First-principles data

- Al₂O₃ on a 4H-SiC(0001) substrate, O vacancy (charge +2; 2.1 Å into the amorphous Al2O3 from the interface at the C face (000-1) of 4H-SiC; nearest its centre are Al at 1.7 Å, O at 1.9 Å and Al at 2.0 Å) in a stack: PBEsol on HSE06 geometries (remark: atoms' shifts narrowly missed their lab check; one small model of the interface; includes a wider rearrangement of the stack) initial-state O 1s binding-energy shift caused by the defect (one atom 2.6 Å from the defect's centre) 0.79 eV, initial-state Al 2p binding-energy shift caused by the defect (one atom 2.6 Å from the defect's centre) 0.85 eV, initial-state O 1s binding-energy shift caused by the defect (one atom 2.9 Å from the defect's centre) 1.36 eV, initial-state Al 2p binding-energy shift caused by the defect (one atom 2.9 Å from the defect's centre) 0.22 eV, initial-state O 1s binding-energy shift caused by the defect (one atom 3.0 Å from the defect's centre) 0.57 eV, initial-state C 1s binding-energy shift caused by the defect (one atom 3.1 Å from the defect's centre) 1.02 eV
- amorphous HfO2 on amorphous SiO2, interstitial H (charge -1; 2.3 Å into the amorphous SiO2 from the interface; nearest its centre are H at 0.0 Å, Si at 1.5 Å and O at 2.4 Å) in a stack: PBEsol on HSE06 geometries (remark: atoms' shifts narrowly missed their lab check; one small model of the interface) initial-state O 1s binding-energy shift caused by the defect (one atom 2.4 Å from the defect's centre, the higher in value of 2 sorts there) -0.80 eV, initial-state O 1s binding-energy shift caused by the defect (one atom 2.6 Å from the defect's centre, the 3rd highest in value of 3 sorts there) -0.59 eV, initial-state O 1s binding-energy shift caused by the defect (one atom 2.6 Å from the defect's centre, the 2nd highest in value of 3 sorts there) -0.41 eV
- SiO₂/4H-SiC(11-20) structure after nitridation, interstitial H (charge +1; 3.1 Å into the amorphous SiO2 from the interface; nearest its centre are H at 0.0 Å, O at 1.0 Å and Si at 2.3 Å) in a stack: PBEsol on HSE06 geometries (remark: atoms' shifts narrowly missed their lab check; one small model of the interface) initial-state O 1s binding-energy shift caused by the defect (one atom 3.4 Å from the defect's centre) 1.19 eV, initial-state O 1s binding-energy shift caused by the defect (one atom 3.5 Å from the defect's centre, the lower in value of 2 sorts there) 0.44 eV, initial-state O 1s binding-energy shift caused by the defect (one atom 3.5 Å from the defect's centre, the higher in value of 2 sorts there) 1.23 eV
- Si(110) with an overlayer of SiO₂, interstitial H (charge +1; 0.1 Å into the amorphous SiO2 from the interface; nearest its centre are H at 0.0 Å, Si at 1.5 Å and O at 2.3 Å) in a stack: PBEsol on HSE06 geometries (remark: atoms' shifts narrowly missed their lab check; one small model of the interface) initial-state O 1s binding-energy shift caused by the defect (one atom 3.2 Å from the defect's centre) 0.86 eV, initial-state Si 2p binding-energy shift caused by the defect (one atom 3.2 Å from the defect's centre) 0.29 eV, initial-state O 1s binding-energy shift caused by the defect (one atom 3.3 Å from the defect's centre, the lower in value of 2 sorts there) 0.28 eV, initial-state O 1s binding-energy shift caused by the defect (one atom 3.3 Å from the defect's centre, the higher in value of 2 sorts there) 0.35 eV, initial-state Si 2p binding-energy shift caused by the defect (one atom 3.3 Å from the defect's centre) 0.24 eV, initial-state Si 2p binding-energy shift caused by the defect (one atom 3.4 Å from the defect's centre) 0.27 eV
- a-HfO₂-coated a-In₂O₃, O vacancy with added N (charge -1; at the interface; nearest its centre are N at 0.0 Å, Hf at 2.1 Å and Hf at 2.1 Å) in a stack: PBEsol on HSE06 geometries (remark: atoms' shifts narrowly missed their lab check; one small model of the interface) initial-state O 1s binding-energy shift caused by the defect (one atom 2.9 Å from the defect's centre, the lower in value of 2 sorts there) -0.24 eV, initial-state O 1s binding-energy shift caused by the defect (one atom 2.9 Å from the defect's centre, the higher in value of 2 sorts there) -0.16 eV, initial-state O 1s binding-energy shift caused by the defect (one atom 3.0 Å from the defect's centre) -0.22 eV, initial-state O 1s binding-energy shift caused by the defect (one atom 3.1 Å from the defect's centre) -0.20 eV, initial-state O 1s binding-energy shift caused by the defect (mean over 2 atoms 3.2 Å from the defect's centre) -0.14 eV, initial-state O 1s binding-energy shift caused by the defect (one atom 3.3 Å from the defect's centre, the lower in value of 2 sorts there) -0.25 eV
- a-SiO₂-coated a-InGaZnO₄, O vacancy with added N (charge +5; 0.9 Å into the amorphous InGaZnO4 from the interface; nearest its centre are N at 0.0 Å, O at 1.2 Å and O at 1.3 Å) in a stack: PBEsol on HSE06 geometries (remark: atoms' shifts narrowly missed their lab check; one small model of the interface; includes a wider rearrangement of the stack; an unsure alignment; atoms move off their sites) initial-state O 1s binding-energy shift caused by the defect (one atom 1.2 Å from the defect's centre) 2.59 eV, initial-state O 1s binding-energy shift caused by the defect (one atom 1.3 Å from the defect's centre) 2.38 eV, initial-state In 3d binding-energy shift caused by the defect (one atom 2.5 Å from the defect's centre) 0.96 eV, initial-state O 1s binding-energy shift caused by the defect (one atom 2.6 Å from the defect's centre) 0.76 eV, initial-state Zn 2p binding-energy shift caused by the defect (one atom 2.8 Å from the defect's centre) 0.69 eV, initial-state O 1s binding-energy shift caused by the defect (one atom 2.9 Å from the defect's centre) 0.16 eV
- a-HfO₂-coated a-In₃GaZn₂O₈, O vacancy with added H (charge +3; 1.1 Å into the amorphous In3GaZn2O8 from the interface; nearest its centre are H at 0.0 Å, O at 1.0 Å and O at 1.7 Å) in a stack: PBEsol on HSE06 geometries (remark: atoms' shifts narrowly missed their lab check; one small model of the interface; includes a wider rearrangement of the stack; atoms move off their sites; the passivant doesn't stay bonded at the defect) initial-state O 1s binding-energy shift caused by the defect (one atom 3.4 Å from the defect's centre, the lower in value of 2 sorts there) 0.72 eV, initial-state O 1s binding-energy shift caused by the defect (one atom 3.4 Å from the defect's centre, the higher in value of 2 sorts there) 0.90 eV, initial-state Zn 2p binding-energy shift caused by the defect (one atom 3.4 Å from the defect's centre) -0.22 eV, initial-state O 1s binding-energy shift caused by the defect (one atom 3.5 Å from the defect's centre) 0.53 eV
- a-ZrO₂-coated a-Al₂O₃, interstitial H (charge -1; 5.2 Å into the amorphous ZrO2 from the interface; nearest its centre are H at 0.0 Å, Zr at 2.0 Å and Zr at 2.0 Å) in a stack: PBEsol on HSE06 geometries (remark: atoms' shifts narrowly missed their lab check; one small model of the interface; includes a wider rearrangement of the stack) initial-state O 1s binding-energy shift caused by the defect (one atom 3.4 Å from the defect's centre) -0.09 eV, initial-state Zr 3d binding-energy shift caused by the defect (mean over 2 atoms 3.5 Å from the defect's centre) -0.03 eV, initial-state Zr 3d binding-energy shift caused by the defect (one atom 3.6 Å from the defect's centre) -0.04 eV
- a-Al₂O₃-coated a-In₃GaZn₂O₈, O vacancy with added 2 F (charge 0; 0.7 Å into the amorphous In3GaZn2O8 from the interface; nearest its centre are F at 1.2 Å, F at 1.2 Å and Al at 1.5 Å) in a stack: PBEsol on HSE06 geometries (remark: atoms' shifts narrowly missed their lab check; one small model of the interface) initial-state O 1s binding-energy shift caused by the defect (one atom 2.9 Å from the defect's centre, the higher in value of 2 sorts there) 0.28 eV, initial-state O 1s binding-energy shift caused by the defect (one atom 3.0 Å from the defect's centre) 0.02 eV, initial-state O 1s binding-energy shift caused by the defect (one atom 3.1 Å from the defect's centre) 0.01 eV, initial-state Al 2p binding-energy shift caused by the defect (one atom 3.2 Å from the defect's centre, the lower in value of 2 sorts there) 0.12 eV, initial-state Al 2p binding-energy shift caused by the defect (one atom 3.2 Å from the defect's centre, the higher in value of 2 sorts there) 0.39 eV, initial-state O 1s binding-energy shift caused by the defect (one atom 3.4 Å from the defect's centre) -0.04 eV